DFT results

With rev-vdW-DF2, we obtain for Cd6Te5Se (Cm) ((010) plane strained biaxially by +2.25%, remaining dimensions unchanged) a theoretical energy gap of 0.2 eV.
Calculations on ordered AlAs0.4Sb0.6 (I-4m2) with PET-OMAD-S (machine-learned potential) yield a cell volume per atom of 27 A^3/atom.
Calculations on TaSi (Pnma) with SevenNet-0 (machine-learned potential) yield a cell volume per atom of 15 A^3/atom.
With r²SCAN+rVV10, we obtain for CaFeOTe (P21/m) (at the lattice parameters of CaFeOSe) (remark: doubtful: differences from other cells or methods may come from unequal k-meshes, smearings or other settings) a highest spin magnetic moment among all atomic sites of 3.152 μ_B.
Calculations on MgSiO3 post-perovskite (Cmcm) with HSE yield a theoretical energy gap of 6.9 eV. Experiment gives MgSiO3 (enstatite, Pbca) a band gap of 8.8 eV (300 K, normal-incidence specular reflectance).
Calculations on antiperovskite Ca3SnO (under biaxial strain of +0.75% in the (110) plane) with r²SCAN (remark: without LO-TO splitting) yield a highest optical phonon frequency at Γ of 294 cm⁻¹.
Calculations on Mg2Sc6NO (Fm-3m) with SevenNet-0 (machine-learned potential) yield a formation energy per atom of -1.2 eV per atom.
Calculations on ordered SnS0.2Se0.6Te0.2 (R3m) (uniaxially strained by +0.75% along [0001]) with GGA-PBEsol yield a lowest Γ-point phonon frequency excluding acoustic modes (imaginary reported as negative) of 24.17 cm⁻¹.